Relaxed structures from a DFT study of an adatom of K on free-standing monolayer GaSe

They can include metastable forms and reference structures, such as a clean host or a free molecule. Learned potentials proposed many of the starting structures, and made any amorphous part.

A slab (Ga72KSe72, charge +1), relaxed in r2SCAN+rVV10:
145
Lattice="22.5035 0 0 -11.2517 19.4886 0 0 0 21" pbc="T T F"
Se 0 2.183 6.849
Se -9.362 18.397 6.849
Se 9.362 18.397 6.849
Se 3.758 2.17 6.866
Se 7.505 2.167 6.88
Se 11.252 2.166 6.88
Se 14.999 2.167 6.879
Se 18.745 2.17 6.866
Se -1.878 5.422 6.872
Se 1.878 5.422 6.873
Se 5.629 5.416 6.88
Se 9.377 5.414 6.88
Se 13.126 5.414 6.88
Se 16.874 5.416 6.879
Se -3.752 8.664 6.879
Se 0 8.665 6.878
Se 3.752 8.664 6.88
Se 7.502 8.661 6.881
Se 11.252 8.66 6.881
Se 15.002 8.661 6.88
Se -5.625 11.908 6.879
Se -1.875 11.91 6.879
Se 1.875 11.91 6.88
Se 5.625 11.908 6.88
Se 9.376 11.906 6.88
Se 13.127 11.906 6.88
Se 11.252 15.149 6.866
Se -7.496 15.151 6.872
Se -3.748 15.156 6.878
Se 0 15.158 6.879
Se 3.748 15.156 6.878
Se 7.496 15.151 6.872
Se -5.618 18.405 6.872
Se -1.873 18.406 6.879
Se 1.873 18.406 6.879
Se 5.617 18.404 6.872
Ga 0 0 7.946
Ga 3.76 0.003 8.009
Ga 7.509 0.002 8.036
Ga 11.252 0.002 8.04
Ga 14.995 0.002 8.036
Ga 18.743 0.003 8.009
Ga 1.882 3.255 8.009
Ga 5.634 3.253 8.034
Ga 9.381 3.252 8.04
Ga 13.123 3.252 8.04
Ga 16.869 3.253 8.034
Ga 20.621 3.255 8.009
Ga 0 6.502 8.031
Ga 3.756 6.502 8.037
Ga 7.506 6.498 8.041
Ga 11.252 6.496 8.041
Ga 14.997 6.498 8.04
Ga 18.747 6.502 8.036
Ga -1.876 9.746 8.039
Ga 1.876 9.746 8.039
Ga 5.628 9.743 8.041
Ga 9.377 9.739 8.041
Ga 13.126 9.739 8.041
Ga 16.876 9.743 8.04
Ga -3.749 12.991 8.039
Ga 0 12.992 8.04
Ga 3.749 12.991 8.039
Ga 7.499 12.985 8.037
Ga 11.252 12.983 8.034
Ga 15.004 12.985 8.036
Ga -5.621 16.238 8.031
Ga -1.873 16.24 8.039
Ga 1.873 16.24 8.039
Ga 5.621 16.238 8.031
Ga 9.374 16.231 8.009
Ga 13.129 16.231 8.009
Ga 0 0 10.365
Ga 3.792 0.021 10.441
Ga 18.711 0.021 10.441
Ga 1.914 3.274 10.442
Ga 20.59 3.274 10.441
Ga 9.374 16.194 10.441
Ga 13.13 16.194 10.441
Ga 7.514 0.004 10.469
Ga 11.252 0.003 10.472
Ga 14.99 0.004 10.468
Ga 5.649 3.262 10.468
Ga 9.383 3.253 10.473
Ga 13.12 3.253 10.473
Ga 16.854 3.262 10.467
Ga 0 6.504 10.462
Ga 3.76 6.505 10.469
Ga 7.508 6.5 10.473
Ga 11.252 6.496 10.474
Ga 14.995 6.5 10.473
Ga 18.743 6.505 10.469
Ga -1.876 9.747 10.471
Ga 1.876 9.747 10.471
Ga 5.628 9.743 10.473
Ga 9.377 9.736 10.473
Ga 13.126 9.736 10.473
Ga 16.875 9.743 10.472
Ga -3.749 12.99 10.471
Ga 0 12.993 10.471
Ga 3.749 12.99 10.471
Ga 7.498 12.98 10.469
Ga 11.252 12.966 10.468
Ga 15.005 12.98 10.469
Ga -5.619 16.237 10.462
Ga -1.873 16.24 10.471
Ga 1.873 16.24 10.471
Ga 5.619 16.237 10.462
Se 0 2.158 11.562
Se 3.755 2.168 11.624
Se 7.505 2.166 11.635
Se 11.252 2.166 11.637
Se 14.998 2.166 11.635
Se 18.748 2.168 11.623
Se -1.876 5.412 11.626
Se 1.876 5.412 11.626
Se 5.628 5.417 11.635
Se 9.378 5.414 11.638
Se 13.126 5.414 11.637
Se 16.875 5.416 11.635
Se -3.751 8.662 11.635
Se 0 8.659 11.632
Se 3.75 8.662 11.636
Se 7.501 8.662 11.638
Se 11.252 8.66 11.638
Se 15.002 8.662 11.637
Se -5.625 11.909 11.635
Se -1.875 11.91 11.634
Se 1.875 11.91 11.634
Se 5.625 11.909 11.635
Se 9.375 11.906 11.635
Se 13.128 11.906 11.635
Se -7.502 15.158 11.626
Se -3.753 15.159 11.632
Se 0 15.158 11.634
Se 3.753 15.159 11.632
Se 7.502 15.158 11.626
Se 11.252 15.153 11.624
Se -9.383 18.41 11.562
Se -5.627 18.407 11.626
Se -1.875 18.406 11.635
Se 1.875 18.406 11.635
Se 5.626 18.407 11.626
Se 9.383 18.409 11.562
K 0 -0.001 14.151

A slab (Ga72KSe72, charge +1), relaxed in r2SCAN+rVV10:
145
Lattice="22.5035 0 0 -11.2517 19.4886 0 0 0 21" pbc="T T F"
Se 0.008 2.17 6.864
Se 3.757 2.167 6.883
Se 7.503 2.167 6.887
Se 11.25 2.167 6.886
Se 14.996 2.167 6.882
Se 18.745 2.17 6.864
Se -1.875 5.427 6.867
Se 1.88 5.419 6.883
Se 5.628 5.415 6.887
Se 9.376 5.415 6.887
Se 13.124 5.416 6.887
Se 16.873 5.419 6.882
Se -3.752 8.666 6.884
Se 0.002 8.666 6.884
Se 3.752 8.663 6.886
Se 7.502 8.662 6.887
Se 11.251 8.662 6.887
Se 15.001 8.664 6.886
Se -5.626 11.91 6.886
Se -1.875 11.911 6.885
Se 1.875 11.91 6.886
Se 5.626 11.908 6.886
Se 9.377 11.907 6.887
Se 13.127 11.908 6.887
Se -7.499 15.155 6.885
Se -3.75 15.158 6.886
Se -0.001 15.158 6.886
Se 3.748 15.155 6.885
Se 7.499 15.152 6.883
Se 11.254 15.152 6.883
Se -9.365 18.4 6.869
Se -5.622 18.406 6.885
Se -1.875 18.406 6.886
Se 1.871 18.406 6.885
Se 5.614 18.4 6.868
Se 9.377 18.397 6.864
Ga 3.758 0 8.036
Ga 7.505 0.002 8.046
Ga 11.248 0.002 8.046
Ga 14.996 0 8.035
Ga -1.875 3.257 7.992
Ga 1.884 3.253 8.025
Ga 5.634 3.253 8.045
Ga 9.377 3.252 8.047
Ga 13.119 3.252 8.045
Ga 16.869 3.253 8.024
Ga -3.753 6.503 8.035
Ga 0.003 6.503 8.035
Ga 3.758 6.502 8.045
Ga 7.504 6.499 8.048
Ga 11.248 6.499 8.048
Ga 14.995 6.502 8.044
Ga -5.629 9.747 8.046
Ga -1.875 9.749 8.044
Ga 1.878 9.747 8.046
Ga 5.629 9.743 8.047
Ga 9.376 9.741 8.048
Ga 13.125 9.743 8.047
Ga -7.501 12.989 8.046
Ga -3.75 12.993 8.046
Ga 0 12.993 8.046
Ga 3.75 12.989 8.046
Ga 7.501 12.984 8.045
Ga 11.252 12.984 8.045
Ga -9.372 16.236 8.036
Ga -5.622 16.239 8.045
Ga -1.875 16.241 8.046
Ga 1.872 16.239 8.044
Ga 5.622 16.236 8.036
Ga 9.376 16.231 8.025
Ga -11.244 19.485 7.993
Ga 7.494 19.485 7.993
Ga -1.875 3.282 10.418
Ga -11.223 19.472 10.419
Ga 7.472 19.472 10.419
Ga 3.765 0.002 10.469
Ga 7.506 0.002 10.478
Ga 11.247 0.002 10.478
Ga 14.988 0.002 10.468
Ga 1.93 3.28 10.458
Ga 5.643 3.256 10.478
Ga 9.377 3.253 10.48
Ga 13.11 3.256 10.477
Ga 16.824 3.28 10.457
Ga -3.76 6.509 10.467
Ga 0.009 6.509 10.467
Ga 3.765 6.508 10.477
Ga 7.506 6.5 10.48
Ga 11.247 6.5 10.48
Ga 14.988 6.508 10.477
Ga -5.63 9.748 10.478
Ga -1.875 9.749 10.475
Ga 1.879 9.748 10.478
Ga 5.629 9.743 10.479
Ga 9.377 9.739 10.48
Ga 13.124 9.743 10.479
Ga -7.5 12.988 10.478
Ga -3.75 12.993 10.478
Ga 0 12.993 10.478
Ga 3.75 12.988 10.478
Ga 7.499 12.975 10.477
Ga 11.254 12.975 10.478
Ga -9.371 16.227 10.469
Ga -5.622 16.239 10.476
Ga -1.875 16.241 10.478
Ga 1.872 16.239 10.476
Ga 5.62 16.227 10.468
Ga 9.376 16.179 10.459
Se 0.001 2.167 11.574
Se 3.757 2.166 11.638
Se 7.504 2.166 11.644
Se 11.249 2.166 11.643
Se 14.995 2.166 11.638
Se 18.752 2.167 11.575
Se -1.875 5.41 11.623
Se 1.879 5.42 11.638
Se 5.629 5.416 11.643
Se 9.377 5.415 11.644
Se 13.124 5.416 11.643
Se 16.874 5.42 11.637
Se -3.75 8.661 11.638
Se 0 8.661 11.638
Se 3.752 8.665 11.643
Se 7.502 8.662 11.644
Se 11.251 8.662 11.644
Se 15.001 8.664 11.643
Se -5.625 11.91 11.642
Se -1.875 11.91 11.64
Se 1.875 11.91 11.641
Se 5.624 11.908 11.643
Se 9.376 11.906 11.643
Se 13.129 11.908 11.644
Se -7.502 15.159 11.639
Se -3.751 15.158 11.641
Se 0 15.158 11.641
Se 3.751 15.158 11.638
Se 7.497 15.152 11.638
Se 11.255 15.152 11.638
Se -9.38 18.409 11.625
Se -5.626 18.407 11.638
Se -1.875 18.406 11.642
Se 1.876 18.407 11.638
Se 5.63 18.409 11.624
Se 9.376 18.405 11.575
K 20.63 1.084 14.136

A slab (Ga72KSe72, net moment 1 μB), relaxed in r2SCAN+rVV10:
145
Lattice="22.5035 0 0 -11.2517 19.4886 0 0 0 21" pbc="T T F"
Se 9.44 18.369 6.906
Se 0.003 2.179 7.03
Se 3.766 2.169 7.036
Se 18.76 2.179 7.006
Se 1.883 5.416 7.045
Se 5.628 11.902 7.045
Se 9.381 11.895 7.036
Se 13.144 11.889 7.04
Se -7.472 15.141 7.019
Se 7.491 15.149 7.029
Se 11.268 15.13 7.005
Se -9.344 18.406 7.005
Se -5.6 18.402 7.04
Se 5.618 18.394 7.006
Se 7.519 2.163 7.06
Se 11.27 2.161 7.08
Se 15.018 2.157 7.103
Se -1.874 5.415 7.069
Se 5.637 5.411 7.054
Se 9.39 5.406 7.065
Se 13.141 5.4 7.08
Se 16.884 5.39 7.086
Se 11.263 8.648 7.06
Se 15.013 8.645 7.065
Se -3.745 8.652 7.065
Se 0.005 8.66 7.052
Se 3.756 8.659 7.053
Se 7.509 8.654 7.054
Se -5.612 11.897 7.054
Se -1.866 11.905 7.058
Se 1.879 11.907 7.052
Se -3.732 15.153 7.054
Se 0.012 15.158 7.065
Se 3.75 15.156 7.069
Se -1.855 18.405 7.065
Se 1.899 18.413 7.086
Ga -9.36 16.231 8.133
Ga 9.388 16.253 8.124
Ga 7.545 19.463 8.131
Ga 11.247 19.472 8.124
Ga 1.88 3.246 8.191
Ga 5.639 3.245 8.208
Ga 9.394 3.241 8.227
Ga 20.612 3.233 8.204
Ga 0.005 6.495 8.212
Ga 3.757 6.493 8.209
Ga 7.513 6.49 8.216
Ga 11.267 6.485 8.227
Ga 15.022 6.479 8.236
Ga 18.746 6.485 8.231
Ga -5.618 9.732 8.22
Ga -1.87 9.738 8.217
Ga 1.878 9.743 8.212
Ga 5.632 9.741 8.209
Ga 9.386 9.735 8.208
Ga 13.141 9.73 8.214
Ga -7.489 12.982 8.194
Ga -3.74 12.986 8.212
Ga 0.008 12.991 8.217
Ga 3.754 12.989 8.212
Ga 7.506 12.99 8.19
Ga 11.264 12.977 8.174
Ga -5.611 16.236 8.194
Ga -1.86 16.24 8.22
Ga 1.882 16.252 8.231
Ga 5.632 16.262 8.204
Ga -7.481 19.487 8.174
Ga -3.731 19.485 8.214
Ga 0.025 19.481 8.236
Ga 13.145 3.238 8.25
Ga 16.916 3.189 8.266
Ga 3.821 19.486 8.266
Ga 18.249 0.291 10.463
Ga 3.794 0.027 10.604
Ga 7.513 -0.001 10.645
Ga 22.424 0.002 10.551
Ga 1.88 3.247 10.621
Ga 5.64 3.25 10.64
Ga 20.606 3.245 10.643
Ga 0.004 6.501 10.641
Ga 3.755 6.493 10.64
Ga 7.511 6.491 10.647
Ga -1.871 9.742 10.649
Ga 1.876 9.744 10.643
Ga 5.631 9.743 10.64
Ga 9.382 9.731 10.64
Ga 13.134 9.735 10.645
Ga 11.251 12.942 10.604
Ga -7.494 12.984 10.627
Ga -3.744 12.989 10.643
Ga 0.004 12.99 10.649
Ga 3.748 12.987 10.641
Ga 7.504 12.989 10.621
Ga -9.352 16.227 10.559
Ga -5.615 16.24 10.627
Ga 5.618 16.262 10.642
Ga 9.336 16.309 10.551
Ga 9.39 3.244 10.659
Ga 13.138 3.242 10.681
Ga 16.898 3.226 10.691
Ga 11.263 6.487 10.659
Ga 15.013 6.495 10.667
Ga 18.745 6.494 10.663
Ga -5.621 9.738 10.652
Ga -1.867 16.24 10.653
Ga 1.874 16.249 10.663
Ga 0.006 19.481 10.667
Ga 3.78 19.483 10.691
Se 11.24 15.167 11.694
Se -9.39 18.412 11.693
Se 9.272 18.467 11.656
Se 0.006 2.142 11.759
Se 3.754 2.164 11.793
Se 7.503 2.162 11.809
Se 11.251 2.16 11.83
Se 15.006 2.164 11.848
Se -1.86 5.416 11.8
Se 1.88 5.404 11.796
Se 5.63 5.411 11.804
Se 9.38 5.412 11.816
Se 13.132 5.417 11.83
Se 16.875 5.44 11.842
Se -3.743 8.668 11.816
Se 0.008 8.662 11.808
Se 3.756 8.659 11.8
Se 7.506 8.66 11.804
Se 11.256 8.662 11.809
Se 15.003 8.672 11.818
Se -5.627 11.914 11.802
Se -1.873 11.909 11.808
Se 1.88 11.903 11.808
Se 5.637 11.911 11.796
Se 9.379 11.908 11.792
Se 13.128 11.916 11.795
Se -0.001 15.149 11.816
Se 3.756 15.144 11.8
Se -7.509 15.163 11.776
Se -3.755 15.157 11.802
Se 7.525 15.164 11.758
Se -5.631 18.403 11.795
Se -1.884 18.401 11.818
Se 1.851 18.396 11.842
Se 18.785 2.226 11.905
Se 5.59 18.348 11.905
K 11.085 17.421 14.094

A slab (Ga72KSe72, net moment 1 μB), relaxed in r2SCAN+rVV10:
145
Lattice="22.5035 0 0 -11.2517 19.4886 0 0 0 21" pbc="T T F"
Se -9.357 18.48 6.868
Se -0.008 2.2 6.987
Se 3.769 2.186 7.004
Se 7.508 2.17 7.039
Se 14.997 2.169 7.049
Se 18.742 2.173 7.021
Se -1.884 5.431 7.038
Se 1.879 5.431 7.029
Se 5.636 5.424 7.048
Se -7.486 15.149 7.007
Se 3.748 15.15 7.043
Se 11.246 15.149 6.998
Se 0.001 15.151 7.045
Se -5.612 18.395 7.032
Se -1.87 18.403 7.039
Se 1.873 18.403 7.045
Se 5.615 18.402 7.03
Se 9.357 18.387 7.009
Se 11.253 2.168 7.05
Se 9.382 5.422 7.06
Se 13.126 5.422 7.064
Se 16.871 5.424 7.058
Se -3.759 8.67 7.064
Se -0.002 8.668 7.052
Se 3.757 8.667 7.054
Se 7.512 8.669 7.066
Se 11.258 8.672 7.079
Se 14.997 8.673 7.079
Se -5.645 11.92 7.089
Se -1.88 11.908 7.06
Se 1.876 11.907 7.054
Se 5.633 11.907 7.06
Se 9.399 11.92 7.091
Se 13.128 11.921 7.103
Se -3.748 15.149 7.063
Se 7.497 15.144 7.057
Ga 3.735 0 8.129
Ga 1.885 3.253 8.15
Ga -9.371 16.295 8.128
Ga -11.224 19.486 8.057
Ga 7.504 -0.002 8.191
Ga 11.249 -0.001 8.203
Ga 14.998 -0.001 8.199
Ga 18.748 0.001 8.162
Ga -1.88 3.256 8.164
Ga 5.631 3.253 8.192
Ga 9.377 3.252 8.208
Ga 13.124 3.254 8.212
Ga 16.874 3.254 8.2
Ga -3.754 6.506 8.212
Ga 0.001 6.5 8.196
Ga 3.757 6.5 8.202
Ga 7.507 6.504 8.218
Ga 11.253 6.506 8.227
Ga 14.998 6.508 8.226
Ga -1.88 9.747 8.218
Ga 1.877 9.744 8.211
Ga 5.633 9.745 8.22
Ga -5.63 9.761 8.235
Ga 9.382 9.759 8.236
Ga 13.127 9.758 8.25
Ga -3.761 12.985 8.228
Ga -0.002 12.989 8.211
Ga 3.754 12.988 8.211
Ga 7.513 12.98 8.226
Ga -5.644 16.227 8.203
Ga -1.873 16.237 8.206
Ga 1.874 16.233 8.202
Ga 5.622 16.236 8.197
Ga 9.399 16.219 8.181
Ga -7.534 13.05 8.266
Ga 11.29 13.053 8.266
Ga 13.13 15.762 10.495
Ga -11.192 19.415 10.475
Ga 14.996 -0.002 10.63
Ga 18.718 0.016 10.592
Ga 1.913 3.249 10.582
Ga 5.634 3.236 10.624
Ga 9.376 3.249 10.64
Ga 20.602 3.249 10.594
Ga 13.122 3.251 10.643
Ga 16.864 3.257 10.633
Ga -3.749 6.494 10.643
Ga 0.004 6.489 10.627
Ga 3.756 6.49 10.634
Ga 7.5 6.49 10.649
Ga 1.877 9.737 10.643
Ga 0.001 12.986 10.643
Ga 3.75 12.984 10.642
Ga -5.631 16.22 10.64
Ga -1.867 16.232 10.635
Ga 1.874 16.231 10.633
Ga 5.615 16.229 10.626
Ga 9.386 16.177 10.619
Ga -7.517 19.442 10.564
Ga -3.746 19.485 10.621
Ga -0.003 19.485 10.635
Ga 11.251 6.501 10.659
Ga 14.998 6.504 10.657
Ga -5.619 9.745 10.666
Ga -1.874 9.739 10.65
Ga 5.628 9.737 10.653
Ga 9.371 9.742 10.667
Ga 13.127 9.753 10.681
Ga -7.505 13.023 10.692
Ga -3.751 12.98 10.659
Ga 7.504 12.97 10.658
Ga 11.267 13.019 10.692
Se -9.378 18.26 11.621
Se 0.011 2.114 11.678
Se 9.39 18.415 11.685
Se 3.742 2.124 11.752
Se 7.5 2.158 11.793
Se 11.25 2.161 11.8
Se 15.002 2.161 11.797
Se 18.753 2.16 11.782
Se -1.865 5.388 11.787
Se 1.876 5.388 11.78
Se 5.619 5.394 11.797
Se 9.374 5.407 11.81
Se 13.127 5.408 11.815
Se 16.88 5.409 11.806
Se -3.739 8.645 11.816
Se 0.005 8.644 11.801
Se 3.748 8.647 11.804
Se 7.492 8.646 11.819
Se 11.248 8.657 11.83
Se 15.008 8.658 11.829
Se -5.603 11.889 11.836
Se -1.864 11.902 11.812
Se 1.876 11.901 11.803
Se 5.617 11.902 11.813
Se 9.358 11.889 11.836
Se 13.13 11.914 11.847
Se -3.735 15.16 11.797
Se 0.007 15.154 11.802
Se 3.747 15.155 11.799
Se 7.486 15.16 11.791
Se -5.636 18.412 11.758
Se -1.877 18.403 11.793
Se 1.876 18.402 11.792
Se 5.63 18.405 11.784
Se -7.425 15.154 11.905
Se 11.172 15.155 11.912
K -11.073 19.371 14.132

A slab (Ga72KSe72, net moment 1 μB), relaxed in r2SCAN+rVV10:
145
Lattice="22.5035 0 0 -11.2517 19.4886 0 0 0 21" pbc="T T F"
Se 3.833 2.117 6.807
Se 1.873 5.448 6.942
Se 0.031 2.191 6.958
Se 7.518 2.166 6.959
Se 11.264 2.167 6.987
Se 15.015 2.17 7.006
Se 18.783 2.178 7.024
Se -1.864 5.41 7.036
Se 5.619 5.423 6.973
Se 9.381 5.414 6.977
Se 13.135 5.413 7.001
Se 16.889 5.414 7.015
Se -3.743 8.652 7.017
Se 0.002 8.65 7.023
Se 3.75 8.675 6.994
Se 7.502 8.663 6.976
Se 11.256 8.658 6.99
Se 15.012 8.654 7.004
Se -5.619 11.899 7
Se -1.874 11.904 7.001
Se 1.871 11.911 6.997
Se 5.622 11.914 6.98
Se 9.374 11.905 6.985
Se 13.13 11.9 6.991
Se -7.494 15.144 6.97
Se -3.744 15.146 6.987
Se 11.253 15.142 6.957
Se 0.001 15.156 6.993
Se 3.749 15.159 6.992
Se 7.491 15.156 6.973
Se -9.375 18.397 6.967
Se -5.612 18.389 6.951
Se -1.866 18.402 6.976
Se 1.879 18.409 6.993
Se 5.624 18.411 6.995
Se 9.367 18.404 6.988
Ga 0.007 0.033 8.08
Ga 3.773 0.033 8.064
Ga 7.503 0.003 8.115
Ga 11.251 0.003 8.145
Ga 18.75 0.01 8.145
Ga 5.6 3.227 8.083
Ga 9.377 3.246 8.135
Ga 1.986 3.259 8.095
Ga 3.735 6.494 8.138
Ga 7.498 6.492 8.131
Ga 11.249 6.491 8.148
Ga 5.628 9.747 8.143
Ga 9.373 9.736 8.141
Ga -7.496 12.986 8.145
Ga 3.749 12.991 8.149
Ga 7.495 12.991 8.138
Ga 11.25 12.986 8.136
Ga -5.62 16.24 8.128
Ga -1.874 16.242 8.144
Ga 5.624 16.242 8.143
Ga 9.377 16.224 8.115
Ga 13.129 16.228 8.105
Ga 15.001 0.004 8.157
Ga -1.8 3.248 8.186
Ga 13.13 3.246 8.156
Ga 16.895 3.247 8.17
Ga -3.74 6.49 8.184
Ga 0.033 6.462 8.188
Ga 15.009 6.491 8.166
Ga -5.618 9.736 8.167
Ga -1.864 9.741 8.171
Ga 1.874 9.745 8.161
Ga 13.13 9.734 8.153
Ga -3.744 12.989 8.156
Ga -0.001 12.992 8.158
Ga 1.873 16.242 8.151
Ga 7.49 0.016 10.547
Ga 22.482 0.023 10.506
Ga 3.761 0.092 10.502
Ga 5.55 3.255 10.52
Ga 1.708 3.388 10.522
Ga 9.355 16.184 10.545
Ga 13.123 16.19 10.534
Ga 11.236 0.007 10.577
Ga 14.983 0.004 10.589
Ga 18.704 0.023 10.576
Ga -1.867 3.249 10.614
Ga 13.108 3.247 10.588
Ga 16.86 3.25 10.603
Ga 9.35 3.254 10.566
Ga -3.743 6.492 10.615
Ga 0.032 6.492 10.618
Ga 3.741 6.509 10.574
Ga 7.497 6.496 10.561
Ga 11.244 6.491 10.58
Ga 15.002 6.493 10.598
Ga -5.622 9.738 10.598
Ga 9.369 9.733 10.573
Ga 13.124 9.733 10.584
Ga -1.873 9.755 10.602
Ga 1.875 9.753 10.593
Ga 5.623 9.754 10.574
Ga -3.754 13.003 10.587
Ga -0.006 12.998 10.59
Ga 3.746 12.994 10.58
Ga 7.487 12.983 10.569
Ga 11.245 12.97 10.57
Ga 15.005 12.983 10.577
Ga 1.863 16.246 10.582
Ga 5.615 16.237 10.575
Ga -5.64 16.257 10.558
Ga -1.885 16.251 10.576
Se -9.372 18.401 11.63
Se 3.65 2.219 11.68
Se 7.45 2.179 11.694
Se 11.225 2.169 11.739
Se 5.623 5.408 11.703
Se 9.366 5.415 11.735
Se 13.119 5.412 11.748
Se 3.761 8.678 11.739
Se 7.497 8.658 11.733
Se 11.244 8.658 11.741
Se -5.629 11.913 11.749
Se 1.874 11.923 11.75
Se 5.625 11.916 11.743
Se 9.369 11.905 11.73
Se 13.124 11.908 11.737
Se 7.491 15.146 11.737
Se -7.511 15.159 11.729
Se -3.77 15.18 11.734
Se -0.013 15.169 11.744
Se 3.744 15.162 11.739
Se 11.246 15.151 11.726
Se -5.66 18.439 11.693
Se -1.898 18.419 11.729
Se 1.858 18.41 11.745
Se 5.613 18.399 11.748
Se 9.366 18.379 11.671
Se -0.07 2.075 11.826
Se 14.98 2.163 11.756
Se 18.729 2.158 11.768
Se -1.859 5.408 11.771
Se 16.875 5.412 11.768
Se 1.912 5.493 11.825
Se -3.749 8.663 11.766
Se -0.001 8.687 11.764
Se 14.999 8.661 11.755
Se -1.883 11.928 11.757
K 11.275 19.307 14.193

A slab (Ga72KSe72, net moment 1 μB), relaxed in r2SCAN+rVV10:
145
Lattice="22.5035 0 0 -11.2517 19.4886 0 0 0 21" pbc="T T F"
Se 5.551 18.334 6.803
Se 11.248 2.159 6.946
Se 15.012 2.162 6.934
Se 18.769 2.228 6.877
Se 13.126 5.409 6.945
Se 3.741 15.133 6.945
Se 1.857 18.397 6.935
Se -0.011 2.157 7.001
Se 3.741 2.167 6.976
Se 7.494 2.159 6.97
Se -1.872 5.415 6.982
Se 1.869 5.403 6.986
Se 5.618 5.405 6.974
Se 9.372 5.406 6.959
Se 16.875 5.431 6.952
Se -3.748 8.666 6.965
Se 0.001 8.66 6.972
Se 3.745 8.651 6.977
Se 7.497 8.651 6.966
Se 11.251 8.655 6.959
Se 15.001 8.668 6.951
Se -5.629 11.909 6.967
Se -1.878 11.906 6.968
Se 1.87 11.896 6.966
Se 5.623 11.897 6.963
Se 9.367 11.894 6.951
Se 13.126 11.91 6.954
Se -0.009 15.148 6.955
Se 7.506 15.146 6.973
Se -7.503 15.155 6.958
Se -3.757 15.156 6.968
Se 11.226 15.163 6.989
Se -9.42 18.418 7.005
Se -5.64 18.403 6.97
Se -1.888 18.4 6.958
Se 9.3 18.429 6.966
Ga 3.733 0 8.123
Ga 18.588 0.067 8.079
Ga 1.864 3.239 8.146
Ga 5.621 3.242 8.132
Ga 9.383 3.24 8.116
Ga 13.136 3.236 8.096
Ga 16.897 3.239 8.09
Ga 20.599 3.235 8.136
Ga -0.008 6.499 8.138
Ga 3.744 6.487 8.137
Ga 7.5 6.486 8.125
Ga 11.255 6.483 8.111
Ga 15 6.497 8.109
Ga 18.749 6.497 8.122
Ga -1.875 9.741 8.129
Ga 1.87 9.741 8.133
Ga 5.622 9.736 8.127
Ga 9.375 9.733 8.118
Ga 13.128 9.74 8.113
Ga 16.876 9.739 8.12
Ga -3.751 12.989 8.125
Ga 0 12.989 8.123
Ga 3.743 12.985 8.12
Ga 7.498 12.98 8.118
Ga 11.24 12.976 8.105
Ga 14.998 12.989 8.117
Ga -5.63 16.238 8.123
Ga -1.874 16.238 8.119
Ga 1.874 16.238 8.099
Ga 13.121 16.237 8.099
Ga 5.607 16.256 8.077
Ga 9.346 16.286 8.128
Ga -3.754 19.481 8.124
Ga 0.002 19.48 8.107
Ga 3.781 19.461 8.061
Ga 11.151 19.482 8.15
Ga 18.857 0.091 10.511
Ga 9.39 3.24 10.547
Ga 13.137 3.237 10.526
Ga 16.89 3.238 10.523
Ga 11.26 6.479 10.543
Ga 15.006 6.494 10.54
Ga 9.378 9.723 10.55
Ga 13.138 9.721 10.545
Ga 11.265 12.91 10.534
Ga 7.503 12.975 10.547
Ga -9.345 16.216 10.521
Ga 1.889 16.248 10.531
Ga 5.636 16.284 10.516
Ga 0.029 19.484 10.539
Ga 3.83 19.481 10.493
Ga 3.806 0.018 10.553
Ga 1.867 3.239 10.576
Ga 5.632 3.247 10.565
Ga 20.592 3.248 10.571
Ga -0.003 6.502 10.569
Ga 3.747 6.488 10.569
Ga 7.506 6.485 10.557
Ga 18.746 6.498 10.554
Ga -1.873 9.743 10.562
Ga 1.876 9.748 10.564
Ga 5.625 9.736 10.559
Ga 16.878 9.735 10.552
Ga -3.741 12.988 10.556
Ga 0.008 12.995 10.555
Ga 3.76 12.997 10.55
Ga 15.01 12.973 10.55
Ga -5.608 16.237 10.556
Ga -1.859 16.241 10.551
Ga 9.366 16.257 10.566
Ga -3.724 19.484 10.555
Ga 11.181 19.48 10.579
Se -0.02 2.157 11.73
Se 3.755 2.162 11.735
Se 7.512 2.16 11.715
Se 11.265 2.161 11.701
Se 15.012 2.152 11.668
Se -1.879 5.428 11.723
Se 1.872 5.406 11.733
Se 5.63 5.408 11.725
Se 9.384 5.403 11.711
Se 13.132 5.4 11.698
Se 16.868 5.414 11.697
Se 11.258 8.646 11.705
Se -3.752 8.664 11.718
Se 0.002 8.669 11.73
Se 3.751 8.657 11.724
Se 7.503 8.651 11.716
Se 15.004 8.654 11.714
Se -5.622 11.904 11.713
Se -1.868 11.912 11.718
Se 1.884 11.918 11.719
Se 5.632 11.903 11.718
Se 9.378 11.89 11.717
Se 13.141 11.882 11.718
Se -7.494 15.147 11.718
Se 7.494 15.148 11.692
Se 11.266 15.111 11.659
Se -3.74 15.157 11.716
Se 0.016 15.163 11.707
Se 3.772 15.174 11.687
Se -9.349 18.398 11.67
Se -5.601 18.399 11.725
Se -1.85 18.404 11.712
Se 1.92 18.413 11.672
Se 5.699 18.433 11.677
Se 18.725 2.22 11.766
Se 9.465 18.313 11.877
K 11.496 17.166 14.197
